compound & case & method & remark & result \\
\hline
low-density a-InGaZnO₄ (ρ = 4.75 g/cm³) & O atom (bonded to 2 In, 1 Ga and 1 Zn; 3.34 Å from the defect) at interstitial H (charge -1; as H on metal; nearest metals In at 1.8 Å, Ga at 2.8 Å, In at 3.1 Å, In at 3.1 Å and Zn at 3.2 Å) & r2SCAN & not checked against measurements; a learned potential made the glass; usually not the lowest form at this charge; without the cell's charged background, about 0.2 eV higher per unit of positive charge; with the core hole its sign may differ & O 1s XPS binding energy shift (initial-state approximation) referenced to the mean of all O sites in the defect-free film 0.74 eV; ΔEB(O 1s, initial state) with respect to the same site in the defect-free cell -0.04 eV \\
pristine Ru(0001) & reaction RuCpEt(CO)2 → Ru(C5H5)Et(CO)* + CO* (RuCpEt(CO)2 = dicarbonyl(cyclopentadienyl)(ethyl)ruthenium) at a full inhibitor layer of aniline (bound by aniline → C6H6N* + ½ H2; 1.9 per nm²), 1.57 nm² supercell & r2SCAN+rVV10 & the inhibitors move aside, over an unknown barrier & shorter reacting Ru–C bond distance at the saddle point 1.85 Å; longer of the two reacting Ru-C distances at the TS 2.59 Å \\
(0001) surface of α-quartz (SiO₂) with 9.7 geminal silanol groups per nm² & Cl atom (bonded to Al; one of 3 alike) of intact adsorbed AlCl3, surface coverage 0.70 nm⁻² & r2SCAN+rVV10 & - & Cl–Al bond length 2.12 Å; z − z(top heavy atom of the adsorbate-free surface) 1.9 Å \\
H₂O* dissociation to OH* + H* on O/Mo(110) with 15.2 O atoms/nm² & surface cell area 1.12 nm² & optB88-vdW//rev-vdW-DF2 & not checked against measurements; the surface itself rearranges & reaction energy at infinite separation of the adsorbed species 0.91 eV \\